Computed values

formula	space group	theory	formation energy per atom [eV/atom]
ordered Ba$_{0.5}$Sr$_{0.5}$InO$_{3}$	Fm$\bar{3}$m, No. 225	r2SCAN meta-GGA	-2.0
RbInO2	R3m	TM	-1.7